Zr3Ti4 intermetallic (P63/m)
functional: r2SCAN
hyperbolic bandwidth: 0.00 eV
mean ε2 over 800–2500 nm (interband only, no Drude term): 51